[HSE06+D3(BJ)] monoclinic ordered MoS1.25Se0.25Te0.5 in Pm, No. 6, neutral missing sulfur atom (site 3 of 5), 24 atoms per supercell, pure elements as reference (remark: doubtful: it includes the strain energy of another functional's geometry): defect formation enthalpy ΔHf = 4.23 eV